Simulation summary

Pb(001) coating on bixbyite-type In₂O₃(110) by r²SCAN+rVV10 (remark: this method failed a lab check: a work of adhesion's change between two substrates) => W_sep 0.940 J/m^2, effective work of adhesion min(W_sep, 2γ_metal) 0.933 J/m^2, wetting angle θ 0 deg
tetragonal Hf₃Ge₂(100)/orthorhombic InGaN₂(110) [wurtzite (10-10)] interface by r²SCAN+rVV10 (remark: this method failed a lab check: work of separation) => W_sep 3.00 J/m^2
LaOCl on SiH by r²SCAN+rVV10 => adhesion energy 7.29 meV/Å², vertical distance between the layers 2.62 angstrom, interface dipole -0.0376 eV
Bi(0001) on Y2Si2O7(110) (thortveitite structure) by r²SCAN+rVV10 with HSE06 band edges => Schottky barrier Φn 3.11 eV
ordered Mg₀.₂Zn₀.₈Se in P3m1 by r2SCAN meta-GGA => crystal density 4.82 g/cm3, decomposition energy ΔEd (compound minus competing phases) 14 meV/atom, cohesive energy Ec 2.99 eV per atom
cubic TiRe(110)/tetragonal LaSF(001) interface by r²SCAN+rVV10 (remark: this method failed a lab check: work of separation) => W_sep 2.14 J/m^2
cubic GaN(111)A/trigonal SnS₂(0001) interface by r²SCAN+rVV10 => W_sep 1.19 J/m^2, minimum atom–atom distance between film and substrate 1.67 angstrom, interface dipole -0.445 eV
cubic CaF₂(110)/cubic CeO₂(110) heterojunction, fit 2 by r²SCAN+rVV10 with HSE06 band edges => valence band offset ΔEv (positive if lower in CeO₂) -2.58 eV, conduction band offset ΔEc (positive if lower in CeO₂) 3.43 eV